DFT results

With r2SCAN, from the optical spectrum, we obtain for SrBiMn2O6 [#107] a free-carrier plasma energy of 3.29 eV.